AlCuP₂Se₆ in R3, absolute temperature 300 K | r2SCAN+rVV10 | phonon frequency below which 50% of the heat is carried 32 1/cm | phonon frequency below which 90% of the heat is carried 79 1/cm
SnAgLa₃S₇ in P6₃, absolute temperature 600 K | DFT-r2SCAN | phonon frequency below which 50% of the heat is carried 37 1/cm | phonon frequency below which 90% of the heat is carried 73 1/cm
OsInBa₂O₆ in Fm3̄m, absolute temperature 300 K | DFT-r2SCAN | phonon frequency below which 50% of the heat is carried 82 1/cm | phonon frequency below which 90% of the heat is carried 187 1/cm
LaSiO3F in P-62c, at 600 K | DFT-r2SCAN | phonon frequency below which 50% of the heat is carried 53 1/cm | phonon frequency below which 90% of the heat is carried 362 1/cm
MnIn2SeS3 in P1, at 300 K | r2SCAN+rVV10 | phonon frequency below which 50% of the heat is carried 34 1/cm | phonon frequency below which 90% of the heat is carried 61 1/cm
Al, absolute temperature 300 K | DFT-r2SCAN | phonon frequency below which 50% of the heat is carried 198 1/cm | phonon frequency below which 90% of the heat is carried 267 1/cm
Y₃K₄SbSe₈ in R3̄m, absolute temperature 600 K | r2SCAN+rVV10 | phonon frequency below which 50% of the heat is carried 52 1/cm | phonon frequency below which 90% of the heat is carried 131 1/cm
Cd₂HgS₃ in Cmc2₁, absolute temperature 300 K | r2SCAN+rVV10 | phonon frequency below which 50% of the heat is carried 28 1/cm | phonon frequency below which 90% of the heat is carried 101 1/cm
WSnCu₆Se₈ in F4̄3m, absolute temperature 300 K | DFT-r2SCAN | phonon frequency below which 50% of the heat is carried 26 1/cm | phonon frequency below which 90% of the heat is carried 45 1/cm
Mg₁₁Cu₂O₁₃ in C2/m, absolute temperature 300 K | DFT-r2SCAN | phonon frequency below which 50% of the heat is carried 110 1/cm | phonon frequency below which 90% of the heat is carried 330 1/cm
BaKPO₄ in Pnma, absolute temperature 300 K | DFT-r2SCAN | phonon frequency below which 50% of the heat is carried 51 1/cm | phonon frequency below which 90% of the heat is carried 181 1/cm
ZrHfSeS₅ in Pm, absolute temperature 600 K | r2SCAN+rVV10 | phonon frequency below which 50% of the heat is carried 51 1/cm | phonon frequency below which 90% of the heat is carried 129 1/cm
Zr5Sb3S in P63/mcm, at 600 K | DFT-r2SCAN | phonon frequency below which 50% of the heat is carried 67 1/cm | phonon frequency below which 90% of the heat is carried 167 1/cm
orthorhombic CrPrO₃, absolute temperature 300 K | r2SCAN+U | phonon frequency below which 50% of the heat is carried 59 1/cm | phonon frequency below which 90% of the heat is carried 250 1/cm
TiFeIrAl in F-43m, at 300 K | DFT-r2SCAN | phonon frequency below which 50% of the heat is carried 88 1/cm | phonon frequency below which 90% of the heat is carried 257 1/cm
HfY₂O₅ in Cmcm, absolute temperature 300 K | DFT-r2SCAN | phonon frequency below which 50% of the heat is carried 60 1/cm | phonon frequency below which 90% of the heat is carried 201 1/cm